Calculations on an Ag-for-Pd substitution in trigonal Al3Pd2Sc3Si [P31m, No. 157] (1 in 12) with r2SCAN+SOC (remark: doubtful: it includes the strain energy of another functional's geometry) yield an energy of substitution of 1.6 eV.
Calculations on the monoclinic Hf2Mg3N6Ti (1 0 0) surface [C2/m, No. 12] (6.6 Å film) with r2SCAN yield a surface energy γ of 1.2 J m⁻².
Calculations on the (100) surface of LaRhGa3 [I4mm] (4.3 Å film) with r2SCAN+SOC (remark: doubtful: it includes the strain energy of another functional's geometry) yield a surface energy γ of 1.2 J m⁻².
Calculations on a neutral Nb-on-W antisite (site 2 of 3) in tetragonal ordered Ta0.2Nb0.8W [P4/mmm, No. 123] (40-atom cell) with r2SCAN+rVV10 yield a density of states within about 0.4 eV of the Fermi energy of 0.738 states/eV per atom.